hexagonal La2O3 in P-3m1, Si on La's site next to Y on La's site, charge 0, spin 1/2, about Cs symmetry, nucleus: La with 7 O at 2.37 to 2.75 Å, 7.0 Å from the atom with the most spin / DD-PBE0 on HSE06 geometries (remark: this charge is never the stable one; the isotropic part lacks core polarization) / ¹³⁹La isotropic hyperfine coupling constant 12.4 MHz / anisotropic ¹³⁹La hyperfine coupling constant b (A∥ = a + 2b) -0.27 MHz